DFT results

When Cd₂Sn₂As₂BiSb (C2) is calculated with BEEF-vdW (remark: doubtful: it includes the strain energy of another functional's geometry), the energy of mixing from CdSnAsSb and CdSnAsBi in the I212121 structure is 0.959 meV/atom.